DFT results

| Crystal | Space group | Theory | Result |
|---|---|---|---|
| rhombohedral RhTi4N3 | R-3m, No. 166 | r2SCAN meta-GGA | formation energy -1.62 eV per atom |
| trigonal SnSbBr | P3m1, No. 156 | HSE06 hybrid DFT | computed E_gap 1.50 eV |
| tetragonal Li3DyCuAg3 | P4mm, No. 99 | r2SCAN meta-GGA | V/N 17.0 Å^3/atom |
| orthorhombic FeP3 | Pnma, No. 62 | r2SCAN, from the Fermi surface | average plasma frequency 1.14 eV |
| tetragonal GaTh2N2 | P4/nmm, No. 129 | r2SCAN+rVV10 | flat-surface solar absorptance 43 %; negative of the ratio of the real to the imaginary part of the permittivity at 633 nm 0.66; power reflection coefficient at 633 nm 59 %; visible light transmittance of a film 10 nm thick 57 %; absolute reflectance anisotropy between polarizations at 633 nm 17 points |
| tetragonal CsNa2BP2 | I4/mmm, No. 139 | r2SCAN meta-GGA | orientation-averaged dn/dp 18.92 10⁻³ per GPa; stress-optical constant C_max 61.46 per TPa; maximum acousto-optic figure of merit M_2 for longitudinal waves 38.9 10⁻¹⁵ s³/kg; maximum Brillouin figure of merit n⁷p²/(ρv) 1212.2 10⁻⁹ m² s/kg |
| hexagonal LiScB2C2 | P-6m2, No. 187 | DFT (PBEsol) | 300 K nanowire resistivity for a square cross section 8 nm on a side 23.3 μΩ cm |
| Cs3Rh6Pb2Bi4 | I4/mmm | r2SCAN meta-GGA | rms electron velocity at the Fermi level 5.43 10⁵ m/s; ω_p,mid/ω_p,min 3.3 |